First-principles data

Mn3RhN (Pm-3m), at 6 GPa; DFT (r2SCAN); volume per atom 10 Å3/atom
Ti3VC4 (Pm-3m); DFT (PBEsol); average DOS within approximately ±0.2 eV of the Fermi level 0.302 states/eV per atom; VRH shear modulus G 200.3 GPa; Young's modulus (Voigt–Reuss–Hill average) 486.2 GPa; elastic modulus C11 588.4 GPa; elastic modulus C12 130.3 GPa; elastic modulus C44 183.2 GPa
ScGaN2 (R-3m, rhombohedral), fixed InGaN2 cell; MACE-MPA-0 (machine-learned potential); B0 134 GPa
CaPbZrTiO6 (Pm, monoclinic), (010)-plane biaxial strain: +3%; DFT (PBEsol); energy difference ΔE with respect to the unstrained lattice 10.64 meV atom⁻¹; average in-plane normal stress (+ tensile, − compressive) 3.958 GPa
PtNi7Si4 (P-3m1), at 5 GPa; SevenNet-0 (machine-learned potential); volume per atom 11 Å3/atom
PbHgTe2 (P-4m2); DFT (PBEsol); calculated energy gap 0.0 eV
ThOs2B2 (Fddd, orthorhombic), (010)-plane biaxial strain: +0.5%; DFT (r2SCAN); volume per atom 15 Å3/atom
SnSi4Ge5 (Cm, monoclinic), -2% uniaxial strain parallel to [001]; DFT (LDA); calculated Eg (direct) 0.502 eV